Formula & Symmetry & System & experimental value & Theory & Remark & Result \\
\hline
(001) monoclinic VMo$_7$PdAu$_3$ surface & No. 12 & slab: large & - & RPBE & - & H adsorption energy (RPBE) 0.25 eV; RPBE E$_{ad}$(CO) -0.59 eV; H adsorption energy minus CO adsorption energy (RPBE) 0.84 eV \\
(001) triclinic K$_{15}$Ga$_7$Al$_8$O$_{28}$(NH$_2$)F$_3$ surface & No. 1 & - & - & r²SCAN & - & surface energy γ 0.67 J m-2 \\
BAs & P-6m2 & - & BAs (F-43m): smallest direct gap = 4.12 eV (298 K, ellipsometry), density = 5.22 g/cm³; BAs (cubic, F-43m): band gap = 1.81 eV & HSE & - & calculated minimum vertical gap between the valence and conduction bands 2.80 eV; calculated energy gap including spin-orbit interaction 0.98 eV; density ρ 5.17 g cm⁻³; E$_{compound}$ − E$_{competing}$ phases 110 meV/atom \\
monoclinic Tc$_3$Si & No. 12 & - & - & GGA-PBEsol & - & shear modulus 145 GPa; tensile modulus 376 GPa \\
tetragonal RbBaCuSnSe$_4$ & No. 82 & - & - & HSE & - & calculated minimum vertical gap between the valence and conduction bands 1.60 eV; calculated energy gap including spin-orbit interaction 1.59 eV; density ρ 4.91 g cm⁻³; E$_{compound}$ − E$_{competing}$ phases 54 meV/atom \\
rhombohedral Li$_2$ZnMo$_2$O$_8$ & No. 146 & - & - & r²SCAN & - & density ρ 3.38 g cm⁻³; E$_{compound}$ − E$_{competing}$ phases 42 meV/atom; E$_{coh}$ 5.10 eV atom⁻¹ \\
Ba2PdSn & P21/m & (100) surface & - & r²SCAN & perhaps lowered by a distortion & surface energy γ 0.58 J m-2 \\
(001) monoclinic CsAl$_3$Sb$_2$Te$_2$ surface & No. 15 & - & - & r2SCAN+rVV10 & - & VBM depth below vacuum (semi-local functional) 3.99 eV; semilocal EA 2.38 eV \\